## CuCo2Si2 in P4/mbm
LAK results
theoretical band gap: 0.0 eV

## Cu3Nb4 in P6/mmm
PBEsol results
bulk modulus: 188 GPa